First-principles data

With PW6B95-D3(BJ)//ωB97X-D3(BJ), we obtain for the gas-phase oxidative addition Ir(Me-amd)(CO) + CH4 → IrH(Me-amd)(CH3)(CO) (Me-amd: N,N'-dimethylacetamidinate) (remark: the same calculation in ωB97M-V missed its lab check on activation energies) a TS enthalpy at 298 K relative to separated reactants (singlet pathway, step 2 of 2) of -59.2 kJ/mol.
With PBE0-D3(BJ)//ωB97X-D3(BJ), we obtain for the gas-phase ligand exchange InCl3 + BBr3 → InBrCl2 + BBr2Cl (remark: not checked against measurements) a TS enthalpy at 298 K relative to separated reactants (singlet pathway, step 1 of 2) of -23.7 kJ/mol.
Calculations on the gas-phase ligand exchange Ir(EtCp)(CO)2 + AlH3 → IrH(CO)2 + AlH2(EtCp) with PW6B95-D3(BJ)//ωB97X-D3(BJ) (remark: not checked against measurements; one step's saddle wasn't found in DFT) yield a TS enthalpy at 298 K relative to separated reactants (singlet pathway, step 1 of 2) of 20.7 kJ/mol.
Calculations on the gas-phase oxidative addition Ru(acac)2(CO) + HI → RuH(acac)2I(CO) (acac: acetylacetonate) with PBE0-D3(BJ)//ωB97X-D3(BJ) (remark: the same calculation in ωB97M-V missed its lab check on activation energies) yield a TS enthalpy at 298 K relative to separated reactants (singlet pathway, step 2 of 2) of 9.9 kJ/mol.
With r2SCAN-D4//ωB97X-D3(BJ), we obtain for the gas-phase ligand-exchange reaction Rh(hfac)(CO)2 + AlCl3 → RhCl(CO)2 + Al(hfac)Cl2 (hfac: hexafluoroacetylacetonate) (remark: not checked against measurements) a TS enthalpy at 298 K relative to separated reactants (singlet pathway, step 1 of 2) of -72.7 kJ/mol.
With CCSD(T)//ωB97X-D3(BJ), we obtain for the insertion reaction CoCl2 + SiF2 → Co(SiClF2)Cl in the gas phase (remark: the same calculation in ωB97M-V missed its lab check on activation energies; its basis overbinds saddles with such heavy atoms, so the barrier is probably too low) a transition-state enthalpy at 298 K relative to the separated reactants, quartet path, step 2 of 2 of -78.9 kJ/mol.
With ωB97M-V//ωB97X-D3(BJ), we obtain for the gas-phase protolysis Ir(hfac)(CO)2 + N2H4 → Ir(NH2NH)(CO)2 + Hhfac (Hhfac: hexafluoroacetylacetone (enol), hfac: hexafluoroacetylacetonate) (remark: this method missed its lab check on activation energies) a TS enthalpy at 298 K relative to separated reactants (singlet pathway, step 1 of 2) of 44.3 kJ/mol.
Calculations on the gas-phase ligand exchange Ta(N(CH3)2)5 + AlH(CH3)2 → TaH(N(CH3)2)4 + Al(N(CH3)2)(CH3)2 with ωB97M-V//ωB97X-D3(BJ) (remark: not checked against measurements) yield a TS enthalpy at 298 K relative to separated reactants (singlet pathway, step 2 of 2) of -128.6 kJ/mol.